When the Sc-doped Σ13 (510)[001] symmetric tilt grain boundary of bcc Mo (segregant areal density 1.32 nm^-2) is calculated with DFT (r2SCAN) (remark: this method missed its lab check), the most negative segregation energy among the sites, from the most stable site in bulk Mo (negative = attractive) is -1.06 eV.